DFT results

Q: What does HSE give for monoclinic CdCu₂GeSSe₃ (space group Cm, no. 8) (at 3 GPa)?
A: The V/N is 21.6 Å3/atom.